Calculated properties

rhombohedral Lu4O9Sr3 (No. 155), at the lattice parameters of Ba3Lu4O9 by DFT-LDA → calculated smallest direct gap 2.814 eV
orthorhombic NO2ScTi (No. 24) by MACE-MPA-0+D3(BJ) (machine-learned potential) → average volume per atom 11 A^3/atom
trigonal CGeSn6 (No. 156) by GFN1-xTB (tight binding) → C11 59.04 GPa, C12 65.30 GPa, C13 56.09 GPa, C33 140.3 GPa, C44 11.81 GPa
monoclinic HLaSTe (No. 6) by rev-vdW-DF2 → E_f -1.2 eV per atom
α-N (Pa-3) by PBEsol+D3(BJ) (remark: doubtful: the result may have an error that comes from the set-up or the analysis) → lowest optical-branch frequency at the BZ center (negative for an imaginary mode) -42.23 cm-1
cubic Ag5Ba (No. 216) by PET-OMat-S (machine-learned potential) (remark: without LO-TO splitting) → highest phonon wavenumber at q = 0 (without LO–TO splitting) 178 cm-1
YIrPO (P4/nmm) by HSE06 hybrid DFT → calculated band-gap energy 0.0 eV
Li2MgBr4 (Cmmm), +2.25% shear strain between [100] and [001] by rVV10 → strain-induced change in total energy 0.398 meV per atom, σ_shear 0.241 GPa
B-Ta2O5 (C2/c), -1.5% biaxial strain in the (001) plane by HSE06 hybrid DFT → calculated band-gap energy 4.8 eV [observed: Ta2O5 (phase not stated): band gap 4.0 eV (n-type)]
cubic F6GaY (No. 225), biaxially strained by +2% in the (001) plane by r2SCAN meta-GGA → calculated smallest direct gap 7.302 eV
V4GeSn3 (Amm2) by r2SCAN meta-GGA → electronic density of states near the Fermi level (within about 0.2 eV) 1.090 states/eV per atom
hexagonal MgMoN2 (No. 194), +1.6% [11-20] uniaxial strain by DFT (PBEsol) → lowest optical-branch frequency at the BZ center (negative for an imaginary mode) 118.6 cm-1, κ_l,avg (300 K) 51.60 W/mK, 300 K lattice thermal conductivity (LTC) transverse to the c axis 63.98 W/mK, κ_ph ∥ c at room temperature 26.85 W/mK, average lattice thermal conductivity of the isotopically pure crystal at room temperature 62.63 W/mK
ScPt2Sn (P4/mmm) by DFT (PBEsol) → ρ_0 × λ (∥ c) 7.717 10⁻¹⁶ Ω m²
orthorhombic AsGa3InP3 (No. 38), +1% uniaxial deformation along [001], cell otherwise fixed by r2SCAN meta-GGA (remark: without LO-TO splitting) → highest phonon wavenumber at q = 0 (without LO–TO splitting) 360 cm-1
tetragonal ordered Mg0.5Zn0.5O (No. 129), pressure: 2 GPa by rMS-RPBEl → average volume per atom 10 A^3/atom
cubic Ni4PdW (No. 216) by HSE06 hybrid DFT → electronic density of states near the Fermi level (within about 0.2 eV) 0.520 states/eV per atom
orthorhombic GaTaV (No. 74) by HSE12s → Debye temperature derived from elastic moduli 443.1 K
tetragonal CaCl2I2Rb2 (No. 139) by r2SCAN meta-GGA → calculated smallest direct gap 4.826 eV
orthorhombic Si2Sn (No. 44) by r²SCANh → calculated smallest direct gap 1.292 eV
cubic CGaY3 (No. 221) by PET-OMat-S (machine-learned potential) (remark: without LO-TO splitting) → highest phonon wavenumber at q = 0 (without LO–TO splitting) 334 cm-1
trigonal BeS2Zn (No. 156), -2% [1-100] uniaxial strain by WC → strain-induced change in total energy 2.604 meV per atom, uniaxial tensile stress (negative in compression) -2.322 GPa
cubic HfO3Ra (No. 221) by r²SCAN+D3(BJ)-ATM (remark: doubtful) → directionally averaged hole effective mass (harmonic mean) 1.374 m0
tetragonal ordered Ba0.5Sr1.5Zn (No. 99) by PBEsol+D3(BJ) → E_f -0.1 eV per atom
RhAl3 (C2/c) by DFT (PBEsol) → room-temperature resistivity 28 micro-ohm cm
MgBe3H4F4 (C2) by DFT (PBEsol) → static dielectric constant 4
tetragonal Au2PbTi3 (No. 123) by PBEsol+DMFT → max. long-lived d moment (PM state) 0.596 μB, maximum equal-time d-shell moment 1.762 μB, quasiparticle mass renormalisation 1.502
monoclinic ordered Sr0.5Ca0.5O2 (No. 5), biaxially strained by +3% in the (001) plane by r2SCAN meta-GGA → distance from Sr to its farthest first-shell neighbor 2.575 Å, lattice strain perpendicular to the (001) planes -2.743 %
Hf2Mo3Cr (R-3m) by r2SCAN meta-GGA → electronic density of states near the Fermi level (within about 0.4 eV) 0.577 states/eV per atom
tetragonal AlGa2P3 (No. 119), biaxially strained by +2% in the (001) plane by GFN1-xTB (tight binding) → strain-induced change in total energy 5.449 meV per atom, average in-plane stress (tensile positive) 1.931 GPa
tetragonal AuY3Zn2 (No. 123) by r²SCAN+SOC → E_f -0.6 eV per atom
orthorhombic Na2PtSe2 (No. 36), +1.2% [010] uniaxial strain by HSE06 hybrid DFT → calculated band-gap energy 1.8 eV
rhombohedral AlPt2Y (No. 166) by DFT (PBEsol) (remark: without LO-TO splitting) → highest phonon wavenumber at q = 0 (without LO–TO splitting) 321 cm-1